DFT results

Formula & Symmetry & System & Functional & Remark & Formation energy with the Fermi level at midgap [eV] \\
\hline
Sr6TiO8 & Fm-3m & interstitial Sr, in the growth that favours it most & r²SCAN with HSE06 band edges & further charges may be stable & -2.83 \\
Mg$_3$Si$_6$P$_8$ & No. 212 & magnesium monovacancy, Wyckoff 8c, x = 0.49, y = 0.49, z = 0.49, in the chemical potential limit that most favors the defect & r²SCAN with HSE06 band edges & further charges may be stable & 2.16 \\
Sr2Bi2O7 & Imma & La on Sr's site, site 4a at 0 0 0, in equilibrium with the phases into which the crystal would decompose & r²SCAN with HSE06 band edges & further charges may be stable; Its formation energy is below zero at every Fermi level, so either the crystal takes up this defect in bulk, or a competing phase that would limit it isn't listed & -1.17 \\
MgHgSn2As4 & I-4 & C on As's site, in the growth that favours it most & r²SCAN+rVV10 with HSE06 band edges & - & 3.12 \\
CuIn$_2$PS$_2$ & No. 119 & magnesium-on-indium substitution, in the growth environment that most promotes this defect & r²SCAN with HSE06 band edges & - & 1.08 \\
c-indium(III) oxide & - & zirconium-on-indium substitution, 24d site (0.28, 0, 0.25), growth conditions most favorable to the defect & r²SCAN with HSE06 band edges & Its formation energy is below zero at every Fermi level, so either the crystal takes up this defect in bulk, or a competing phase that would limit it isn't listed & -1.52 \\
ordered AgIn$_{0.5}$Ga$_{0.5}$Se$_2$ & No. 82 & nitrogen-on-selenium substitution, in the growth environment that most promotes this defect & r²SCAN+rVV10 with HSE06 band edges & - & 2.91 \\
Cd$_2$ZnS$_3$ & No. 44 & antisite cadmium on the zinc sublattice, in the growth environment that most promotes this defect & r²SCAN with HSE06 band edges & - & 0.04 \\
sodium ditellurite & No. 15 & antisite tellurium on the sodium sublattice, Wyckoff site 8f, x = 0.17, y = 0.01, z = 0.71, optimal growth conditions for forming this defect & r²SCAN with HSE06 band edges & further charges may be stable & 2.04 \\
BaLaAgSe$_2$S & No. 63 & barium monovacancy, in the growth environment that most promotes this defect & r²SCAN+rVV10 with HSE06 band edges & - & 1.13 \\
MgGa2SiAs4 & I-42m & Sn on Ga's site, in the growth that favours it most & r²SCAN with HSE06 band edges & - & 0.20 \\
ordered Mg$_{0.5}$Cd$_{0.5}$Te & No. 122 & lithium-on-cadmium substitution, in the growth environment that most promotes this defect & r²SCAN+rVV10 with HSE06 band edges & further charges may be stable & 0.20 \\